Calculated properties

EAM (force field) run on Ag3Al (space group Fm-3m, No. 225) finished: volume = 17.7 Å³/atom
RPBE run on IrAg (space group P-6m2), on the lattice of CoAg finished: magnetic moment = 0.00 μB/atom
MACE-MPA-0 (machine-learned potential) run on MgCd3Zn3O7 (space group Cm, No. 8), +0.8% uniaxial strain along [001] finished: volume = 14.2 Å³/atom
r²SCAN run on ordered PtNiSi0.5Ge1.5 (space group Pm, No. 6) finished: formation energy = -0.42 eV/atom
MACE-MPA-0 (machine-learned potential) run on La2VAlO6 (space group P4/mmm, No. 123) finished: elastic constant C44 = 84.21 GPa
r²SCAN+D3(BJ) run on LiC (space group P6_3/mmc, No. 194) finished: density of states within about 0.2 eV of the Fermi level = 0.413 states/eV per atom, energy relative to the Immm structure = 2225 meV/atom
PBEsol run on Ba2SrHf3O9 (space group P-3m1, No. 164) (remark: doubtful) finished: hole mass (harmonic mean over directions) = 1.112 m_e
vdW-DF-cx run on Li4CaZnSn2 (space group R-3m, No. 166) finished: density of states within about 0.2 eV of the Fermi level = 0.285 states/eV per atom
PBEsol run on Al2BN3 (space group P3m1), at 6 GPa finished: computed band gap = 4.24 eV
GLLB-SC run on ordered Al0.5In0.5GaO3 (space group P-3m1, No. 164) (remark: doubtful) finished: hole mass (harmonic mean over directions) = 2.344 m_e
PBE run on CdMn5S6 (space group C2/m, No. 12) (remark: not the ground state) finished: magnetic moment = 1.87 μB/atom
GFN1-xTB (tight binding) run on W2MoS3Se3, nanosheet, +3.6% uniaxial strain in its plane, at right angles to a shortest lattice vector, other dimensions held finished: energy relative to the unstrained cell = 11.50 meV/atom, uniaxial stress, positive in tension = 3.195 N/m
RPBE run on Nb3CrN4 (space group Imm2, No. 44), -1.5% biaxial strain in the (010) plane, other dimensions held finished: density of states at the Fermi level = 0.347 states/eV per atom
WC run on MnFePt3Ni3 (space group P-4m2, No. 115), on the lattice of MnFeCo3Ni3 finished: magnetic moment = 0.94 μB/atom
HSE06@PBE run on ordered Zn0.5Cd0.5SnO3 (space group R3, No. 146), at 10 GPa finished: computed smallest direct gap = 3.316 eV
LDA run on ScNbB4 (space group P6/mmm) finished: density of states within about 0.2 eV of the Fermi level = 0.155 states/eV per atom